r²SCAN gives DyNaS2 (space group R-3m) a pressure coefficient of the highest-frequency mode of 4.8 cm-1/GPa, a Gruneisen parameter of the highest phonon mode of 0.84, a lowest Grüneisen parameter among modes from 50 cm-1 upward of 0.66 and a bulk modulus of 49 GPa.

r2SCAN+rVV10 predicts that ordered CdTe0.25Se0.25S0.5 (space group I-42m) has a pressure coefficient of the highest-frequency mode of 8.2 cm-1/GPa, a Gruneisen parameter of the highest phonon mode of 1.65, a lowest Grüneisen parameter among modes from 50 cm-1 upward of -1.3 and a bulk modulus of 55 GPa.

r²SCAN predicts that KSrCO3F (space group P-6m2) has a pressure coefficient of the highest-frequency mode of 5.3 cm-1/GPa, a Gruneisen parameter of the highest phonon mode of 0.18, a lowest Grüneisen parameter among modes from 50 cm-1 upward of -0.9 and a bulk modulus of 50 GPa.

r²SCAN predicts that Ta2Mo2C3 (space group C2/m) has a pressure coefficient of the highest-frequency mode of 3.2 cm-1/GPa, a Gruneisen parameter of the highest phonon mode of 1.08, a lowest Grüneisen parameter among modes from 50 cm-1 upward of -0.5 and a bulk modulus of 237 GPa.

r2SCAN+rVV10 gives BaSeF (space group C2/m) a pressure coefficient of the highest-frequency mode of 3.6 cm-1/GPa, a Gruneisen parameter of the highest phonon mode of 0.58, a lowest Grüneisen parameter among modes from 50 cm-1 upward of 0.2 and a bulk modulus of 46 GPa.

r²SCAN predicts that Fe4ZrSi2 (space group Pnnm) has a pressure coefficient of the highest-frequency mode of 4.7 cm-1/GPa, a Gruneisen parameter of the highest phonon mode of 1.66, a lowest Grüneisen parameter among modes from 50 cm-1 upward of 0.42 and a bulk modulus of 149 GPa.

r²SCAN gives tau-MnAl (space group P4/mmm) a pressure coefficient of the highest-frequency mode of 7.1 cm-1/GPa, a Gruneisen parameter of the highest phonon mode of 2.09, a lowest Grüneisen parameter among modes from 50 cm-1 upward of 1.6 and a bulk modulus of 95 GPa.

r²SCAN predicts that Hf5Te4 (space group I4/m) has a pressure coefficient of the highest-frequency mode of 3.3 cm-1/GPa, a Gruneisen parameter of the highest phonon mode of 1.54, a lowest Grüneisen parameter among modes from 50 cm-1 upward of 0.4 and a bulk modulus of 83 GPa.